Computed values

crystal  space group  system  functional  remark  surface energy [J/m2]
triclinic CdHgAgTe₃  No. 2  (001) slab  r²SCAN+rVV10  -  0.30
hexagonal Cu₄LaBa  No. 191  (0001) slab  r²SCAN  -  0.82
tetragonal Au₂Pt₃Ni₂  No. 139  (001) slab  r²SCAN  -  1.04
Ta2NbCo3Si3  Imm2  (001) surface, no spin  r²SCAN  may be polar  3.04
trigonal ScAg₂S₂Cl  No. 164  (011̄2) slab  r²SCAN  perhaps lowered by a distortion  0.28
tetragonal Al₂Ni₈P  No. 139  (116) slab, no spin  r²SCAN  -  1.98
FeNiAs  Pm  (011) surface  r²SCAN  -  1.11
GeMo2O6  P42/mnm  (111) surface  r²SCAN  -  1.46
hexagonal AlTi₃B₄  No. 194  (0001) slab  r²SCAN  -  2.19
ZrPtSn  F-43m  (100) surface  r²SCAN+rVV10  -  2.18
monoclinic LiAgMg₂PdP₂O₁₂S  No. 15  (001) slab  r²SCAN+rVV10  -  0.90
rhombohedral TaScPbBaO₆  No. 160  (112̄0) slab  r²SCAN  -  1.17
tetragonal AlNi₅P  No. 123  (112) slab, no spin  r²SCAN  -  2.05
LiGdHg16Be2Se20  P-4  (110) surface  r²SCAN+rVV10  -  0.39
Cd4(BH4)I7  P3m1  (01-11) surface  r²SCAN+rVV10  -  0.22
tetragonal Cu₂LiSbS₄  No. 82  (102) slab  r²SCAN+rVV10  may be polar  0.56